Computed values

oxygen interstitial in melt-quenched amorphous InGaZnO<sub>4</sub> (3 K/ps), peroxide-type site, coordination in charge state 0: O_a (Ga 1.93 Å, Ga 1.94 Å), O_b (In 2.25 Å, Zn 2.38 Å) | HSE06 (relaxed in HSE06) (remark: a learned potential made the glass; not checked against measurements, and a related check on crystals missed; one site in one model) | effective correlation energy U: -0.55 eV
otherwise H-covered Si(001)-2×1, band of the antisymmetric Si-H stretch of SiH3 bonded to Ge (4 modes per cell) at the reacting site after the step Si2H6(g) → SiH3* + SiH3* (at the two atoms of one dimer (bare Ge and bare Ge)), 2.4 nm² cell | DFT-PBEsol (remark: the product may have lower forms) | harmonic wavenumber (intensity-weighted mean): 2150 cm-1
the reaction Mo(NH3)Br4* → Mo(NH2)Br4* + H* on Mo/N-terminated β-Mo2N(001) | RPBE//rev-vdW-DF2 | activation barrier from the adsorbed reactant: 1.26 eV
gaseous SnH3(tBu), name: (tert-butyl)trihydridotin | ωB97X-D3(BJ) | zero-point energy: 3.866 eV
clean (111) surface of copper, reaction RuO4 → RuO3* + O* at a full inhibitor layer of butanethiol (bound by BuSH → C4H9S* + ½ H2; 6.1 per nm²), 1.48 nm² surface unit cell | optB88-vdW//r²SCAN+rVV10 (remark: not checked against measurements; includes a rearrangement of the surface; the inhibitors move aside, over an unknown barrier) | reaction energy (from the separated reactants to the adsorbed products): -1.43 eV
surface-bound Mo(PF<sub>3</sub>)<sub>6</sub> on silicon-terminated tetragonal MoSi<sub>2</sub>(112) | rev-vdW-DF2 | zero-point energy change on adsorption: 0.02 eV | net Bader charge on the adsorbate: -0.11 e | work function change on adsorption (one adsorbate per 1.65 nm²): 0.00 eV | highest harmonic wavenumber of the adsorbate: 910 cm-1
the reaction Ru(acac)2(CO)* → Ru(acac)(CO)* + acac* on Al-terminated RuAl(100), acac: acetylacetonate | r²SCAN+rVV10//rev-vdW-DF2 (remark: the same calculation in rev-vdW-DF2 missed its lab check; no saddle was found on the path) | energy of the proposed path's top above the adsorbed reactant: 0.47 eV
a-TiO<sub>2</sub> slab with 4.1 surface OH per nm², reaction O-[C6H11]* + Ru(EtCp)2 → O-Ru(EtCp)* + [C6H11]EtCp (Ru(EtCp)2 = bis(ethylcyclopentadienyl)ruthenium) at a full inhibitor layer of 3-hexyne (bound by hexyne + H* → C6H11*; 2.7 per nm²), 1.46 nm² surface unit cell | optB88-vdW//r²SCAN+rVV10 (remark: not checked against measurements; one patch of a glass that a learned potential made) | reaction energy (from the separated reactants to the adsorbed products): 0.45 eV
TaN (space group P-6m2, No. 187), substrate-free layer, 0.72 nm thick, parallel to the (0001) plane, conduction along [1-100] at 300 K, ordered array of 6.7 nitrogen adatoms per nm² on the upper face of 5 atomic layers ending in tantalum on both sides | DFT-r2SCAN (remark: not checked against measurements) | ballistic conductance per width: 6.44 G₀/nm | ballistic conductance per cross-sectional area: 0.691 ×10¹⁵ S/m² | ratio to the bulk's ballistic conductance per area: 19.3 | ratio to the bulk's conductivity (at the same constant relaxation time): 15.6
an extra Ca atom in organosilicate glass (SiCOH) with one methyl group to three Si, charge +2, mean over cells | r²SCAN+rVV10 on r²SCAN geometries (remark: not checked against measurements; the glass is a bond-switching model) | barrier to migrate 10 Å from its lowest site: 1.26 eV
gas-phase reaction SiH2Me2 + HF → SiHMe2F + H2 | transition-state theory on CCSD(T)//PBE0-D3(BJ) (remark: not checked against measurements; the barrier from the reactants' complex may be much higher) | log10 of the rate per molecule in s⁻¹ under 100 Pa of the co-reactant (200 °C): -10.9 | log10 of the rate per molecule in s⁻¹ under 100 Pa of the co-reactant (300 °C): -8.5 | log10 of the rate per molecule in s⁻¹ under 100 Pa of the co-reactant (400 °C): -6.7
SiO<sub>2</sub>(101) surface (α-cristobalite) bearing 4.9 OH/nm² as single silanols, reaction OH* + EtSH → SEt* + H2O (surface group's replacement), surface cell area 1.63 nm² | transition-state theory on ωB97M-V//r²SCAN+rVV10 with a CCSD(T) cluster correction (remark: not checked against measurements) | log10 of the rate constant of crossing the barrier in s⁻¹ (from the adsorbed state, 300 °C): -3.6 | log10 of the rate constant of crossing the barrier in s⁻¹ (from the adsorbed state, 400 °C): -1.2
one As atom replacing one Al atom 2.3 Å under the Al-terminated (001) face of theta-phase CuAl<sub>2</sub> | RPBE on rescaled rev-vdW-DF2 geometries (remark: the same calculation in rev-vdW-DF2 missed its lab check on pure metals; metastable, as the impurity lies lower away from the site) | substitution energy (As taken from gaseous AsH3 minus 3/2 H2, Al returned to solid Al): 0.28 eV | segregation energy (from the like site 4.7 Å deep, negative if this site is favored): 0.06 eV
the gas-phase reaction SiF3N(CH3)2 → SiF3N(CH2)(CH3) + H | a collision-limit estimate on PBE0-D3(BJ) with Lindemann falloff (remark: not checked against measurements) | log10 of an upper bound on the rate constant in s⁻¹ (300 °C, in 100 Pa of N2): -16.9
SnF<sub>4</sub> bulk (space group I4/mmm), etch reaction SnF4(s) + Hhfac(g) → SnF3(hfac)(g) + HF(g) | r²SCAN+rVV10 | overall reaction energy per atom removed: 1.90 eV
Sb in place of one Al atom 2.7 Å below the Al-terminated γ-TiAl(110) surface, indices of the four-atom cell | r²SCAN+rVV10 on rescaled rev-vdW-DF2 geometries (remark: the same calculation in rev-vdW-DF2 missed its lab check on pure metals; the slab may have a lower magnetic state) | substitution energy (Sb taken from gaseous SbH3 minus 3/2 H2, Al returned to solid Al): -1.13 eV | segregation energy (from the like site 5.5 Å deep, negative if this site is favored): 0.05 eV